First-principles data

[DD-PBE0 on HSE06 geometries] diamond cubic elemental silicon, complex formed by iron at an interstitial site and a substitutional aluminum dopant, charge 0, spin 3/2, about Cs symmetry, nucleus: Fe with 9 Si at 2.45 to 2.80 Å and 1 Al at 2.46 Å, part of the defect and with the most spin (remark: transition-metal guests' couplings missed their lab check; the orbital term is left out, and may be large): isotropic component of the ⁵⁷Fe A tensor = -13.0 MHz, ⁵⁷Fe dipolar hyperfine parameter A_dip (A∥ = A_iso + 2A_dip) = 2.24 MHz
[DD-PBE0 on HSE06 geometries] cassiterite (stannic oxide), iron on the tin site, charge 0, spin 2, about D2h symmetry, nucleus: Fe with 6 O at 1.91 to 2.06 Å, part of the defect and with the most spin (remark: transition-metal guests' couplings missed their lab check; the orbital term is left out, and may be large): isotropic component of the ⁵⁷Fe A tensor = -17.4 MHz, ⁵⁷Fe dipolar hyperfine parameter A_dip (A∥ = A_iso + 2A_dip) = 2.77 MHz
[r²SCAN on HSE06 geometries] bixbyite indium sesquioxide, iron on the indium site, charge 0, spin 5/2, on the In site with 6 O at a mean 2.19 Å, about C2 symmetry, nucleus: Fe with 6 O at 2.02 to 2.16 Å, part of the defect and with the most spin (remark: transition-metal guests' couplings missed their lab check; the orbital term is left out, and may be large): isotropic component of the ⁵⁷Fe A tensor = -16.4 MHz, ⁵⁷Fe dipolar hyperfine parameter A_dip (A∥ = A_iso + 2A_dip) = -0.01 MHz
[r²SCAN on HSE06 geometries] 4H-carborundum (space group P63mc), iron on the silicon site, 4H polytype, charge +2, spin 1, on the hexagonal site of Si, about C3v symmetry, nucleus: Fe with 4 C at 1.91 Å, part of the defect and with the most spin (remark: transition-metal guests' couplings missed their lab check; may be spin-contaminated; the orbital term is left out, and may be large): isotropic component of the ⁵⁷Fe A tensor = -2.91 MHz, ⁵⁷Fe dipolar hyperfine parameter A_dip (A∥ = A_iso + 2A_dip) = 0.05 MHz
[HSE] wurtzite gallium(III) nitride, complex formed by hydrogen at an interstitial site and iron on the gallium site, charge 0, spin 2, about Cs symmetry, nucleus: Fe with 1 H at 1.87 Å and 3 N at 1.93 to 1.94 Å, part of the defect and with the most spin (remark: transition-metal guests' couplings missed their lab check; the orbital term is left out, and may be large): isotropic component of the ⁵⁷Fe A tensor = -17.3 MHz, ⁵⁷Fe dipolar hyperfine parameter A_dip (A∥ = A_iso + 2A_dip) = -4.98 MHz
[PBEsol on HSE06 geometries] monoclinic HfO2 (space group P21/c), Fe on Hf's site, charge -2, spin 2, about C1 symmetry, nucleus: Fe with 6 O at 2.09 to 2.32 Å, part of the defect and with the most spin (remark: transition-metal guests' couplings missed their lab check; the orbital term is left out, and may be large): isotropic component of the ⁵⁷Fe A tensor = -18.6 MHz, ⁵⁷Fe dipolar hyperfine parameter A_dip (A∥ = A_iso + 2A_dip) = 5.30 MHz
[PBEsol on HSE06 geometries] HfZrO4 (hafnium zirconate) (space group Pc), iron on the hafnium site, polar orthorhombic phase, Hf and Zr in alternate (001) planes, charge 0, spin 3, about C1 symmetry, nucleus: Fe with 6 O at 2.03 to 2.09 Å, part of the defect and with the most spin (remark: transition-metal guests' couplings missed their lab check; a lower, rearranged state exists; not a gapped ground state in this method; the orbital term is left out, and may be large): isotropic component of the ⁵⁷Fe A tensor = -14.2 MHz, ⁵⁷Fe dipolar hyperfine parameter A_dip (A∥ = A_iso + 2A_dip) = 0.12 MHz
[PBEsol on HSE06 geometries] alpha-quartz SiO2 (space group P3221), interstitial Fe, charge +2, spin 2, about C1 symmetry, nucleus: Fe with 5 O at 2.00 to 2.31 Å, part of the defect and with the most spin (remark: transition-metal guests' couplings missed their lab check; the orbital term is left out, and may be large): isotropic component of the ⁵⁷Fe A tensor = -12.1 MHz, ⁵⁷Fe dipolar hyperfine parameter A_dip (A∥ = A_iso + 2A_dip) = 4.97 MHz
[r²SCAN on HSE06 geometries] wurtzite ZnO (space group P63mc), Fe on Zn's site, charge +1, spin 5/2, about C3v symmetry, nucleus: Fe with 4 O at 1.89 to 1.90 Å, part of the defect and with the most spin (remark: transition-metal guests' couplings missed their lab check; the orbital term is left out, and may be large): isotropic component of the ⁵⁷Fe A tensor = -14.5 MHz, ⁵⁷Fe dipolar hyperfine parameter A_dip (A∥ = A_iso + 2A_dip) = 0.03 MHz
[HSE] sapphire (aluminium oxide), iron at an interstitial site, charge -1, spin 1/2, about C1 symmetry, nucleus: Fe with 3 O at 1.86 to 2.08 Å and 3 Al at 2.14 to 2.26 Å, part of the defect and with the most spin (remark: transition-metal guests' couplings missed their lab check; this charge is never the stable one; the orbital term is left out, and may be large): isotropic component of the ⁵⁷Fe A tensor = -42.8 MHz, ⁵⁷Fe dipolar hyperfine parameter A_dip (A∥ = A_iso + 2A_dip) = -15.8 MHz
[DD-PBE0 on HSE06 geometries] β-Ga2O3 (space group C2/m), Fe on Ga's site, charge +1, spin 2, on the Ga site with 6 O at a mean 2.00 Å, about C1 symmetry, nucleus: Fe with 6 O at 1.84 to 2.16 Å, part of the defect and with the most spin (remark: transition-metal guests' couplings missed their lab check; the ground state is unsure; the orbital term is left out, and may be large): isotropic component of the ⁵⁷Fe A tensor = -17.0 MHz, ⁵⁷Fe dipolar hyperfine parameter A_dip (A∥ = A_iso + 2A_dip) = 3.44 MHz
[HSE] InGaZnO4 (indium gallium zinc oxide) (space group P2/m), iron on the gallium site, Ga and Zn ordered in rows, charge 0, spin 5/2, about Cs symmetry, nucleus: Fe with 5 O at 1.89 to 2.17 Å, part of the defect and with the most spin (remark: transition-metal guests' couplings missed their lab check; the orbital term is left out, and may be large): isotropic component of the ⁵⁷Fe A tensor = -19.7 MHz, ⁵⁷Fe dipolar hyperfine parameter A_dip (A∥ = A_iso + 2A_dip) = 0.10 MHz